First-principles data

At the DFT-r2SCAN level, Zr2PtZn16 (R3m) shows a resistivity times mean free path along worst axis of 23.2 ×10⁻¹⁶ Ω m².

At the DFT-r2SCAN level, Y3AgIn3Ge2 (P-62m) shows a resistivity times mean free path along worst axis of 26.2 ×10⁻¹⁶ Ω m².

At the DFT-r2SCAN level, La5CoAu2 (Pbam) shows a resistivity times mean free path along worst axis of 32.6 ×10⁻¹⁶ Ω m².

According to DFT-r2SCAN, Y2Ni4GeSb3 (P-4m2) has a resistivity times mean free path along worst axis of 25.9 ×10⁻¹⁶ Ω m².

At the DFT-r2SCAN level, FeRhP6 (C2/m) shows a resistivity times mean free path along worst axis of 311 ×10⁻¹⁶ Ω m².

At the DFT-r2SCAN level, NbCoGa (P63/mmc) shows a resistivity times mean free path along worst axis of 18.3 ×10⁻¹⁶ Ω m².

According to DFT-r2SCAN, La2Pd2Cu3 (C2/m) has a resistivity times mean free path along worst axis of 37.7 ×10⁻¹⁶ Ω m².

According to DFT-r2SCAN, CrRh6Al (P4/mmm) has a resistivity times mean free path along worst axis of 12.9 ×10⁻¹⁶ Ω m².

At the DFT-r2SCAN level, Mn3FeSi4 (R3) shows a resistivity times mean free path along worst axis of 36.6 ×10⁻¹⁶ Ω m² and a spin polarisation of current of -6 %.

At the DFT-r2SCAN level, Zr6RhIn (R-3) shows a resistivity times mean free path along worst axis of 17.2 ×10⁻¹⁶ Ω m².

At the DFT-r2SCAN level, CoCu2Al8 (C2/m) shows a resistivity times mean free path along worst axis of 23.9 ×10⁻¹⁶ Ω m².

According to DFT-r2SCAN, BaRhIn (Pnma) has a resistivity times mean free path along worst axis of 25.4 ×10⁻¹⁶ Ω m².